With DFT-r2SCAN, we obtain for Ga$_3$NiSr [Cmcm] an avg. Bader charge (Sr) of 1.34 e, an avg. Bader charge (Ni) of -0.60 e and an avg. Bader charge (Ga) of -0.25 e.